Computed values

initially bare TiN(100), after adsorbing 11.2 O per nm², 0.71 nm² cell by r2SCAN+rVV10 (remark: a rebuilt layer, which a real surface needn't reach; the slab may be too thin) -> mean Bader charge before the modification, lifted surface Ti bonded to 4 O of the added atoms 1.84 e, average Bader atomic charge after the modification, for lifted surface Ti bonded to 4 of the added O 2.22 e, mean intact Ti–N back-bond length prior to modification for a raised surface Ti atom that binds 4 added O 2.117 Å, mean d(Ti–N) of intact back bonds after modification (lifted surface Ti bearing 4 added O) 1.863 Å
dissociation of adsorbed CHNH into adsorbed CNH and an adsorbed H atom on Si-terminated MnP-type RhSi(011) (axes b < a < c) by optB88-vdW//rev-vdW-DF2 (remark: not checked against measurements) -> reaction energy with each species adsorbed separately 0.59 eV
pentatitanium trisilicide (Ti5Si3) (P63/mcm), Ag diffusing by the vacancy mechanism, replacing titanium, with a titanium-site vacancy as its partner by RPBE on r2SCAN geometries (remark: the same calculation in r2SCAN missed its lab check) -> diffusion activation energy at constant vacancy concentration 2.32 eV
H/AlN(000-1), reaction Al(CH3)3(g) + H* → Al(CH3)2* + CH4(g) (exchange with a surface group; the molecule's C atom bonds to the surface group's H atom, and the rest of the molecule stays on the surface) at a surface N atom, H coverage of 3/4 monolayer, surface supercell of 1.00 nm² by transition-state theory on ωB97M-V//r2SCAN+rVV10 (remark: not checked against measurements) -> log10 of the rate in s⁻¹ per unoccupied site for gas-phase reactant at 1 Torr crossing the barrier at 1100 °C 2.2, log10 of the rate in s⁻¹ per unoccupied site for gas-phase reactant at 1 Torr crossing the barrier at 1350 °C 1.8, log10 of the rate in s⁻¹ per unoccupied site for gas-phase reactant at 1 Torr crossing the barrier at 1600 °C 1.6, log10(k/s⁻¹) from the adsorbed state at 1100 °C 8.2, log10(k/s⁻¹) from the adsorbed state at 1350 °C 9.1, log10(k/s⁻¹) from the adsorbed state at 1600 °C 9.7
perovskite SrTiO3:Ba (5 Ba_Sr per 8 f.u.), SQS, no configurational averaging, zero stress, space group: Cm by DFT-PBEsol (remark: not checked against measurements) -> ω_min of the optical phonons at Γ (40-atom cell, nonanalytic term excluded) 94 cm⁻¹, ω_max(Γ) (optical modes, 40-atom cell, no LO-TO splitting) 792 cm⁻¹
interstitial nitrogen impurity just beneath the (111) face of molybdenum, 1.9 N atoms/nm², lowest-energy site 2.15–4.3 Å below the surface by rev-vdW-DF2 -> height of N relative to the top atomic plane of the clean surface -4.27 Å, N–Mo nearest-neighbour distance 1.95 Å, N Bader charge -1.44 e
non-crystalline InGaZnO4, Ga atom (bonded to 4 O; 3.84 Å from the defect) at an O vacancy holding one H (charge -1; as H on metal; the missing O was bonded to 3 In and 1 Zn; nearest metals Zn at 1.6 Å, In at 2.0 Å, In at 2.3 Å, In at 2.5 Å and Ga at 3.6 Å) by DFT-r2SCAN (remark: not checked against measurements; a learned potential made the glass; metals trap two of the electrons, and in HSE06 such forms are almost never as stable as charge +1; without the cell's charged background, about 0.2 eV higher per unit of positive charge; with the core hole its sign may differ) -> initial-state contribution to the Ga 1s binding energy shift from the average over Ga atoms in the defect-free film 0.17 eV, ΔEB(Ga 1s, initial state) with respect to the same site in the defect-free cell 0.01 eV
non-crystalline In2O3, O atom (bonded to 3 In at 2.05 to 2.16 Å), defect-free, melt-quenched sample 3 by LAK on r2SCAN geometries (remark: such values missed their lab check; a learned potential made the glass) -> ¹⁷O quadrupolar coupling constant C_Q 5.21 MHz